Calculated properties

## HfZr5Ga2O2 in Amm2
PBEsol results
E_form: -1.44 eV/atom

## Ni12Sb3Ti in P4/mmm
PBEsol results
E_form: -0.25 eV/atom